Calculated properties

Task: estimate the PET-OMAD-S (machine-learned potential) result for La2Mn2I (space group P-6m2, hexagonal) (shear strain of +3% between the [1-100] and [0001] directions).
Answer: energy relative to the unstrained cell 2.205 meV/atom and shear stress 1.003 GPa

Task: estimate the vdW-DF-cx result for Li2BaTa2O7 (space group I4/mmm, tetragonal) ([110] axis strained uniaxially by -0.75%).
Answer: hole mass (harmonic mean over directions) 1.374 m_e

Q: What does PBEsol give for Fe9PtPd2 (space group P4/mmm, tetragonal) ((001) biaxial strain, ε = -0.5%)?
A: The volume is 12.5 Å³ per atom.

Q: What does revPBE give for PdNi (space group R-3m, rhombohedral) ([11-20] axis strained uniaxially by -1.5%)?
A: The net moment is 0.51 μB per atom.